According to DFT (r2SCAN), Ag2 Au3 La2 (space group Cmcm) has an Au 5d electron count per atom (filled states) of 9.6 and an occupied Au 5d band centre relative to E_F of -4.82 eV.
According to r2SCAN+U, Cs2 F6 K1 W1 (space group R-3m) has a F 2p electron count per atom (filled states) of 5.7 and a DOS-weighted average of E − E_VBM over occupied F 2p states of -5.00 eV.
According to DFT (r2SCAN), Ga5 Pt11 (space group P2/m) has a Pt 5d electron count per atom (filled states) of 9.0, an occupied Pt 5d band centre relative to E_F of -3.44 eV, a Ga 4s electron count per atom (filled states) of 1.2, an occupied Ga 4s band centre relative to E_F of -7.24 eV, a Ga 4p electron count per atom (filled states) of 2.1 and an occupied Ga 4p band centre relative to E_F of -4.93 eV.
At the DFT (r2SCAN) level, Ag1 Cu1 La1 Zn3 (space group P-6m2) shows a La 5d electron count per atom (filled states) of 2.9, an occupied La 5d band centre relative to E_F of -2.00 eV, a La 4f electron count per atom (filled states) of 0.2, an occupied La 4f band centre relative to E_F of -1.99 eV, a Cu 3d electron count per atom (filled states) of 9.8 and an occupied Cu 3d band centre relative to E_F of -3.09 eV.
According to DFT (r2SCAN), Mg1 P3 Rh6 Si1 (space group P-6m2) has a Rh 4d electron count per atom (filled states) of 8.3, an occupied Rh 4d band centre relative to E_F of -3.29 eV, a Si 3p electron count per atom (filled states) of 2.7, an occupied Si 3p band centre relative to E_F of -4.92 eV, a P 3p electron count per atom (filled states) of 3.5 and an occupied P 3p band centre relative to E_F of -5.29 eV.
At the DFT (r2SCAN) level, C3 Ta4 Zn1 (space group P6₃/mmc) shows a Ta 5d electron count per atom (filled states) of 3.9, an occupied Ta 5d band centre relative to E_F of -3.87 eV, a Zn 3d electron count per atom (filled states) of 9.9, an occupied Zn 3d band centre relative to E_F of -6.68 eV, a C 2p electron count per atom (filled states) of 3.4 and an occupied C 2p band centre relative to E_F of -4.91 eV.
According to DFT (r2SCAN), Hf1 Pd2 Pt1 (space group Cmcm) has a Hf 5d electron count per atom (filled states) of 2.8, an occupied Hf 5d band centre relative to E_F of -3.41 eV, a Pd 4d electron count per atom (filled states) of 9.2, an occupied Pd 4d band centre relative to E_F of -3.39 eV, a Pt 5d electron count per atom (filled states) of 9.0 and an occupied Pt 5d band centre relative to E_F of -3.63 eV.
At the DFT (r2SCAN) level, La3 Pd1 Rh1 (space group P2₁/c) shows a La 5d electron count per atom (filled states) of 2.1, an occupied La 5d band centre relative to E_F of -1.84 eV, a La 4f electron count per atom (filled states) of 0.2, an occupied La 4f band centre relative to E_F of -2.01 eV, a Rh 4d electron count per atom (filled states) of 8.3 and an occupied Rh 4d band centre relative to E_F of -2.52 eV.
According to DFT (r2SCAN), BaPdP2 (space group Cmcm) has a Ba 5p electron count per atom (filled states) of 6.0, an occupied Ba 5p band centre relative to E_F of -13.08 eV, a Pd 4d electron count per atom (filled states) of 9.2, an occupied Pd 4d band centre relative to E_F of -3.56 eV, a P 3p electron count per atom (filled states) of 3.9 and an occupied P 3p band centre relative to E_F of -3.19 eV.
At the DFT (r2SCAN) level, sodium hexafluoroplumbate (space group P4₂/mnm) shows a Pb 6s electron count per atom (filled states) of 0.8, a DOS-weighted average of E − E_VBM over occupied Pb 6s states of -5.49 eV, a Pb 6p electron count per atom (filled states) of 0.7, a DOS-weighted average of E − E_VBM over occupied Pb 6p states of -2.32 eV, a F 2p electron count per atom (filled states) of 5.6 and a DOS-weighted average of E − E_VBM over occupied F 2p states of -0.88 eV.
According to DFT (r2SCAN), Cu1 Ni1 Zr1 (space group Cmcm) has a Zr 4d electron count per atom (filled states) of 3.2, an occupied Zr 4d band centre relative to E_F of -2.41 eV, a Ni 3d electron count per atom (filled states) of 8.8, an occupied Ni 3d band centre relative to E_F of -2.31 eV, a Cu 3d electron count per atom (filled states) of 9.7 and an occupied Cu 3d band centre relative to E_F of -3.25 eV.
According to DFT (r2SCAN), Pd3 Rh1 Sb4 Sr2 (space group P-4m2) has a Rh 4d electron count per atom (filled states) of 8.6, an occupied Rh 4d band centre relative to E_F of -2.25 eV, a Pd 4d electron count per atom (filled states) of 9.4, an occupied Pd 4d band centre relative to E_F of -3.41 eV, a Sb 5s electron count per atom (filled states) of 1.7 and an occupied Sb 5s band centre relative to E_F of -9.77 eV.
At the DFT (r2SCAN) level, Pd6 Sb1 Sn1 Te1 (space group I4mm) shows a Sb 5s electron count per atom (filled states) of 1.7, an occupied Sb 5s band centre relative to E_F of -9.64 eV, a Sb 5p electron count per atom (filled states) of 3.2, an occupied Sb 5p band centre relative to E_F of -3.27 eV, a Te 5s electron count per atom (filled states) of 1.8 and an occupied Te 5s band centre relative to E_F of -12.12 eV.
According to DFT (r2SCAN), SrBiTaO6 (space group P-31c) has a Bi 6s electron count per atom (filled states) of 1.0, a DOS-weighted average of E − E_VBM over occupied Bi 6s states of -8.19 eV, a Bi 6p electron count per atom (filled states) of 1.0, a DOS-weighted average of E − E_VBM over occupied Bi 6p states of -3.69 eV, a Ta 5d electron count per atom (filled states) of 2.3 and a DOS-weighted average of E − E_VBM over occupied Ta 5d states of -3.02 eV.
According to DFT (r2SCAN), Cu3 Fe1 Sc4 (space group P4/mmm) has a Sc 3d electron count per atom (filled states) of 2.0, an occupied Sc 3d band centre relative to E_F of -1.77 eV, a Fe 3d electron count per atom (filled states) of 6.8, an occupied Fe 3d band centre relative to E_F of -1.94 eV, a Cu 3d electron count per atom (filled states) of 9.7 and an occupied Cu 3d band centre relative to E_F of -3.35 eV.
At the r2SCAN+rVV10 level, Bi1 La1 Pd1 (space group F-43m) shows a Bi 6s electron count per atom (filled states) of 1.6, a DOS-weighted average of E − E_VBM over occupied Bi 6s states of -10.92 eV, a Bi 6p electron count per atom (filled states) of 3.6 and a DOS-weighted average of E − E_VBM over occupied Bi 6p states of -2.41 eV.
According to r2SCAN+U, RbU3O9 (space group Cmmm) has an O 2p electron count per atom (filled states) of 4.5 and a DOS-weighted average of E − E_VBM over occupied O 2p states of -2.93 eV.
According to r2SCAN+U, Cl8 Np1 Sn2 Tl1 (space group P-1) has a Tl 6s electron count per atom (filled states) of 2.0, a DOS-weighted average of E − E_VBM over occupied Tl 6s states of -4.05 eV, a Tl 6p electron count per atom (filled states) of 0.7, a Np 6d electron count per atom (filled states) of 1.6, a Np 5f electron count per atom (filled states) of 4.2 and a DOS-weighted average of E − E_VBM over occupied Np 5f states of -0.37 eV.
According to DFT (r2SCAN), calciborite (CaB2O4) (space group Pccn) has a B 2p electron count per atom (filled states) of 1.1, a DOS-weighted average of E − E_VBM over occupied B 2p states of -4.72 eV, an O 2p electron count per atom (filled states) of 5.0 and a DOS-weighted average of E − E_VBM over occupied O 2p states of -2.57 eV.
At the DFT (r2SCAN) level, Bi2 Hf3 Ni4 Sb2 (space group I-42m) shows a Bi 6p electron count per atom (filled states) of 3.7, a DOS-weighted average of E − E_VBM over occupied Bi 6p states of -2.99 eV, a Sb 5s electron count per atom (filled states) of 1.5, a DOS-weighted average of E − E_VBM over occupied Sb 5s states of -10.14 eV, a Sb 5p electron count per atom (filled states) of 3.7 and a DOS-weighted average of E − E_VBM over occupied Sb 5p states of -3.59 eV.
According to r2SCAN+U, Mo1 O12 P3 Ti1 (space group R3c) has an O 2p electron count per atom (filled states) of 5.0 and a DOS-weighted average of E − E_VBM over occupied O 2p states of -3.95 eV.
At the r2SCAN+rVV10 level, Al1 La3 O1 (space group Cmcm) shows a La 5d electron count per atom (filled states) of 2.0, an occupied La 5d band centre relative to E_F of -1.65 eV, a La 4f electron count per atom (filled states) of 0.1, an occupied La 4f band centre relative to E_F of -1.84 eV, an Al 3p electron count per atom (filled states) of 2.1 and an occupied Al 3p band centre relative to E_F of -1.22 eV.
According to DFT (r2SCAN), Al5 Ir2 Y1 (space group Immm) has an Y 4d electron count per atom (filled states) of 1.9, an occupied Y 4d band centre relative to E_F of -2.47 eV, an Ir 5d electron count per atom (filled states) of 8.3, an occupied Ir 5d band centre relative to E_F of -3.29 eV, an Al 3p electron count per atom (filled states) of 2.1 and an occupied Al 3p band centre relative to E_F of -3.82 eV.
At the DFT (r2SCAN) level, Nb2MoIn (space group P4/mmm) shows a Nb 4d electron count per atom (filled states) of 4.2, an occupied Nb 4d band centre relative to E_F of -2.37 eV, a Mo 4d electron count per atom (filled states) of 5.2, an occupied Mo 4d band centre relative to E_F of -2.52 eV, an In 5s electron count per atom (filled states) of 1.0 and an occupied In 5s band centre relative to E_F of -6.66 eV.